pristine monoclinic HfO₂(001), C atom (in C10H30N5Ta; bonded to 3 H and N; one of 10 alike) of reacted Ta(NMe2)5 (split into C8H24N4Ta (on Hf and O) and C2H6N (on Hf)), at a coverage of 0.95/nm²; r2SCAN ΔSCF on r2SCAN+rVV10 geometries (remark: not checked against measurements; the surface is metastable, as it has a lower form; includes a rearrangement of the slab; other products may be lower); ΔEb C 1s relative to C bonded to 3 H and N in PDMAT vapor -0.08 eV; initial-state part of the C 1s shift (relative to C bonded to 3 H and N in gaseous Ta(NMe2)5) 1.19 eV; final-state (screening) part of the C 1s shift (relative to C bonded to 3 H and N in gaseous Ta(NMe2)5) -1.27 eV